According to PBEsol+D4, Na2ZnSiSe4 [I-42m] has an electron effective mass m* of 0.37 mₑ.
At the r²SCAN level, AgBiF4 [P4/mmm] (remark: without LO-TO splitting) shows an ω_max(Γ) of 372 cm^-1.